Computed values

Compound & Symmetry & System & Theory & Remark & Result \\
\hline
nickel germanide (NiGe) & P4/nmm, #129 & (001) surface, slab thickness = 4.8 Å & HSEsol+SOC & doubtful & density of electronic states g(E) within roughly 0.2 eV on either side of the Fermi level 0.202 states/eV per atom \\
K4ZnSb2 & R-3m & (11-20) surface, 8.9 Å film & DFT-HSE06 & - & calculated energy gap 0.9 eV \\
CaPd2Sn(010) slab & Pmmn, #59 & slab thickness = 10.2 Å & DFT-PBEsol & - & density of electronic states g(E) within roughly 0.2 eV on either side of the Fermi level 0.455 states/eV per atom \\
namansilite (MnNaO6Si2) & - & - & optPBE-vdW & - & maximum site-projected spin moment 3.602 μ_B \\